First-principles data

Calculations on a free-standing (010) slab of polar orthorhombic (Pca21) Hf0.5Zr0.5O2 with 2 cation layers (both faces modified, each with 2 × (2 F replacing one O) per 27 Å² cell, Hf and Zr occupying alternate planes, polar along c) with HSE06 on r²SCAN+rVV10 geometries (remark: this method missed its lab check; it may have no barrier to the lower form; only metastable; the k-mesh can miss a band edge) yield an ionisation energy (from the bulk band edge, mean of both faces) of 10.86 eV. With one-shot HSE06 on r²SCAN+rVV10 orbitals and geometries, we obtain for a substrate-free ZrO2 film 8 cation layers thick, cut parallel to the (110) plane of the monoclinic P21/c crystal (HF coverage of 3 per 39 Å² on each side) (remark: not checked against measurements; sensitive to the arrangement of H; the k-mesh can miss a band edge) an ionisation energy (mean of both faces) of 8.78 eV, an electron affinity (mean of both faces) of 3.27 eV and a theoretical band gap (counting any surface states) of 5.51 eV. Calculations on a slab model of the orthorhombic Pbcn HfO2 (010) surface (free-standing, 2 cation layers) (Miller indices referred to a 4.9 × 5.7 × 5.2 Å cell, clean surface) with HSE06 on r²SCAN+rVV10 geometries (remark: not checked against measurements; the k-mesh can miss a band edge) yield an ionisation energy (mean of both faces) of 8.24 eV, an electron affinity (mean of both faces) of 2.58 eV and a theoretical band gap (counting any surface states) of 5.66 eV.